CsAlSeS (Ama2) / PET-OMAD-S (machine-learned potential) / incompressibility 14 GPa
LuScS2F2 (Imma) / PBEsol / incompressibility 123 GPa
Sc2SSe2 (Immm) / LDA / incompressibility 60 GPa
AgAlIn2 (Amm2) / PET-OMat-S (machine-learned potential) / incompressibility 47 GPa
Lu2NbBiO8 (C2) / SevenNet-0 (machine-learned potential) / incompressibility 134 GPa
Cs2MgSnTe4 (I-42m) / PET-OMat-S (machine-learned potential) / incompressibility 14 GPa
Cs2CdSnCl6 (Fm-3m) / PET-OMat-S (machine-learned potential) / incompressibility 27 GPa
La3GaO (Pm-3m) / PBEsol / incompressibility 75 GPa
hcp In (P63/mmc) / PBEsol / incompressibility 43 GPa [measured: In (I4/mmm): bulk modulus = 41.1 GPa (300 K)]
Mg3Ni2Cu (Cmmm) / PBEsol / incompressibility 90 GPa
CaPtAuIn (R3m) / PBEsol / incompressibility 57 GPa
MgHg2Zn3Te6 (P3m1) / PET-OMAD-S+D3(BJ) (machine-learned potential) / incompressibility 47 GPa
Ti2AuZn (I4/mmm) / PBEsol / incompressibility 142 GPa
Cd2Sn2AsP3 (C2) / LDA / incompressibility 66 GPa
Hg3CdS2Se2 (Cmm2) / PET-OMAD-S (machine-learned potential) / incompressibility 54 GPa
Cs2NaAsBrCl5 (I4mm) / PBEsol / incompressibility 22 GPa
MgCd2Zn3O6 (P3m1) / PBEsol / incompressibility 121 GPa
K2HfTaO6 (Fm-3m) / SevenNet-l3i5 (machine-learned potential) / incompressibility 164 GPa
HfZr2Al (P4/mmm) / PBEsol / incompressibility 110 GPa
Sc2AgAl (P4/mmm) / HSE06 / incompressibility 82 GPa
CuHg2AlS4 (I-4) / r²SCAN / incompressibility 71 GPa
Ba3InO5 (I4/mcm) / MACE-MPA-0 (machine-learned potential) / incompressibility 58 GPa
Li2InRhO4 (P2/m) / HSE06 / incompressibility 120 GPa
Sc2Ru3Ni (R-3m) / PBEsol / incompressibility 197 GPa